{"formula": "PtAg3", "sg": "Pm-3m", "xc": "isotropic Eliashberg theory in PBEsol, with spin-orbit coupling", "superconducting transition temperature from isotropic Eliashberg theory including spin-orbit coupling [K]": 0.0}
{"formula": "Ba3Pd6In5", "sg": "Immm", "xc": "isotropic Eliashberg theory in PBEsol, with spin-orbit coupling", "superconducting transition temperature from isotropic Eliashberg theory including spin-orbit coupling [K]": 0.4}
{"formula": "Ta2Te", "sg": "P4/nmm", "xc": "isotropic Eliashberg theory in PBEsol, with spin-orbit coupling", "superconducting transition temperature from isotropic Eliashberg theory including spin-orbit coupling [K]": 2.4}
{"formula": "AuSb2", "sg": "Pa-3", "xc": "isotropic Eliashberg theory in PBEsol, with spin-orbit coupling", "superconducting transition temperature from isotropic Eliashberg theory including spin-orbit coupling [K]": 0.3}
{"formula": "Pb2La4Cl3", "sg": "P-3m1", "xc": "isotropic Eliashberg theory in PBEsol, with spin-orbit coupling", "superconducting transition temperature from isotropic Eliashberg theory including spin-orbit coupling [K]": 0.3}
{"formula": "Ta2Al4C5", "sg": "R-3m", "xc": "isotropic Eliashberg theory in PBEsol, with spin-orbit coupling", "superconducting transition temperature from isotropic Eliashberg theory including spin-orbit coupling [K]": 3.6}